1. SCl₄ (P2₁/m): r2SCAN+D4 calculated Eg (direct) 2.87 eV
2. BaMg₂P₂ (I4/mmm): HSE06 calculated Eg (direct) 1.95 eV
3. CuMn₂InTe₄ (I4̄2m): r²SCAN calculated Eg (direct) 1.29 eV
4. Pa₂SiO₇ (I222): HSE06 calculated Eg (direct) 4.32 eV
5. Np₂BrCl₇ (P1): HSE06 calculated Eg (direct) 2.46 eV
6. CsCu3O2 (P-3m1): HSE06 calculated Eg (direct) 2.97 eV, density ρ 4.36 g/cm^3, energy relative to competing phases -27 meV per atom
7. Rb₂Li₃AlSe₄ (C222): HSEsol calculated Eg (direct) 3.89 eV, density ρ 3.66 g/cm^3, energy relative to competing phases -42 meV per atom
8. Dy₂S₃ (R3̄c): r²SCAN (remark: 4f levels left out) calculated Eg (direct) 3.09 eV; vs observed: Dy2S3 (γ, Th3P4-defect structure, I-43d): optical gap = 3.0 eV (optical absorption edge)